First-principles data

[GGA-PBEsol] amorphous Ru36Mo54N10, melt-quenched (remark: a learned potential made the glass): shortest distance from N to the nearest N = 2.55 Å, shortest distance from N to the nearest Ru = 1.97 Å, shortest distance from N to the nearest Mo = 1.96 Å, shortest distance from Ru to the nearest Ru = 2.42 Å, shortest distance from Ru to the nearest Mo = 2.33 Å, shortest distance from Mo to the nearest Mo = 2.38 Å